DFT results

## MgO (Fm-3m), Ge on Mg's site
r²SCAN with HSE06 band edges results
remark: the host's gap may be too narrow
(2+/0) transition level above the valence band: 4.01 eV
(2+/0) transition level below the conduction band: 2.52 eV

## alpha-alumina (R-3c, No. 167), Br-on-O substitution, net spin 1 μB at charge 0 and 0 μB at charge -1
r²SCAN results
remark: one charge is never the lowest (negative U); this method missed its lab check
(0/-) acceptor level above the valence band: 6.61 eV
(0/-) acceptor level below the conduction band: 0.54 eV

## monoclinic HfO2 (P21/c), B on Hf's site
DD-RSH-CAM results
remark: this method missed its lab check
(3+/0) transition level above the valence band: 1.60 eV
(3+/0) transition level below the conduction band: 5.18 eV
(0/-) acceptor level above the valence band: 1.72 eV
(0/-) acceptor level below the conduction band: 5.06 eV

## monoclinic IGZO (P2/m, No. 10), missing O atom paired with a Si-on-Ga substitution, with its cations ordered, on the O site with 1 Ga + 3 In neighbours at a mean 2.15 Å, net spin 0 μB at charge +3 and 1 μB at charge +2
HISS results
remark: one charge is never the lowest (negative U); the pair isn't bound at some charges; this method missed its lab check
(3+/2+) triple donor level above the valence band: 3.52 eV
(3+/2+) triple donor level below the conduction band: 0.52 eV

## rhombohedral YOF (R-3m), interstitial Ru
DD-RSH-CAM results
remark: a lower state may be missing; less sure for a partly filled d or f shell; the host's gap may be too wide; this method missed its lab check
(3+/2+) triple donor level above the valence band: 3.14 eV
(3+/2+) triple donor level below the conduction band: 5.38 eV
(2+/+) double donor level above the valence band: 5.17 eV
(2+/+) double donor level below the conduction band: 3.36 eV
(+/0) donor level above the valence band: 5.87 eV
(+/0) donor level below the conduction band: 2.66 eV

## 4H-SiC (P63mc), Mg on Si's site, on the quasi-cubic site of Si, net spin 3 μB at charge +1 and 2 μB at charge 0
DD-r²SCAN results
(+/0) donor level above the valence band: 0.45 eV
(+/0) donor level below the conduction band: 3.05 eV

## monoclinic gallium aluminum nitride (GaAl7N8) (Cm, No. 8), Ni-on-Ga substitution, an ordered alloy
r²SCAN with HSE06 band edges results
remark: less sure for a partly filled d or f shell; a charge may not be stable; the host's gap may be too narrow; this method missed its lab check
(2+/+) double donor level above the valence band: 0.10 eV
(2+/+) double donor level below the conduction band: 5.13 eV

## fluorite calcium fluoride, Ru interstitial
DD-RSH-CAM results
remark: a lower state may be missing; less sure for a partly filled d or f shell; a charge may not be stable; the host's gap may be too wide; this method missed its lab check
(0/-) acceptor level above the valence band: 11.45 eV
(0/-) acceptor level below the conduction band: 1.89 eV
(-/2-) double acceptor level above the valence band: 11.59 eV
(-/2-) double acceptor level below the conduction band: 1.75 eV

## nitrogen-on-oxygen substitutional defect in Ga2O3 (amorphous), at an O site originally bonded to Ga at 1.85 Å, Ga at 1.85 Å, Ga at 1.96 Å
r²SCAN results
remark: a learned potential made the glass; not checked against measurements, and a related check on crystals missed; one site in one model
(+/-) transition level above the valence band: 1.35 eV

## wurtzite AlN (P63mc), Ge on N's site, net spin 3 μB at charge +2 and 2 μB at charge +1
r²SCAN results
remark: this method missed its lab check
(2+/+) double donor level above the valence band: 1.22 eV
(2+/+) double donor level below the conduction band: 3.68 eV

## O at an interstitial site in amorphous In-Ga-Zn oxide (In:Ga:Zn = 3:1:1 at. ratio), at a site where it rests at charge 0 as a peroxide ion, with O bonded to Ga at 1.89 Å, In at 2.23 Å, and O bonded to Zn at 2.03 Å, In at 2.24 Å
HSE results
remark: a learned potential made the glass; not checked against measurements, and a related check on crystals missed; one site in one model
(0/2-) transition level above the valence band: 1.83 eV

## cubic In4AsP3 (P-43m, No. 215), Zn interstitial, an ordered alloy
DD-RSH-CAM + a hydrogenic model with r²SCAN's band mass results
remark: a lower state may be missing; this method missed its lab check
(2+/+) double donor level above the valence band: 1.15 eV
(2+/+) double donor level below the conduction band: 0.03 eV